Calculated properties

[r2SCAN+U] Ba2NpMoO6 (barium neptunium molybdenum oxide) in No. 12: volume = 15.3 Å³ per atom
[r2SCAN+U] Li4Fe3Cr3Sb2O16 in Cm: volume = 10.3 Å³ per atom